* β-Si3N4(0001) with 6.0 NH2 and 6.0 NH per nm², band of the C-H stretch of CH3 bonded to N (the 2nd highest in wavenumber of 4 such; one mode per cell) at the reacting site after the step N-H* + Hf(NEtMe)4 → N-Hf(NEtMe)3* + HNEtMe, 1.5 nm² cell: GGA-PBEsol (remark: not checked against measurements; the product may have lower forms; rough, from few k-points) infrared intensity (per cell, summed over both in-plane directions) 25 km/mol
* OH-terminated amorphous SiO<sub>2</sub> (4.1 OH nm⁻²), band of the Si-O stretch of OH bonded to Si (mixed with the motion of the slab's own bonds; the 3rd highest in wavenumber of 3 such; 2 modes per cell) at the reacting site after the step O-SiHCl2* + H2O → O-SiHCl(OH)* + HCl (earlier: SiHCl3 binds at O-H and loses Cl as HCl), 1.5 nm² cell: r²SCAN+rVV10 (remark: not checked against measurements; one small patch, and a learned potential made the glass; the product may have lower forms) infrared intensity (per cell, field normal to the surface) 16 km/mol